Simulation summary

| Compound | Space group | System | Method | Remark | Formation energy [eV] |
|---|---|---|---|---|---|
| Be3Ti | #12 | neutral Ti vacancy (V_{Ti}) (16-fold site), Be-rich limit, 36-atom supercell | r2SCAN+rVV10 | doubtful: it includes the strain energy of another functional's geometry | 2.28 |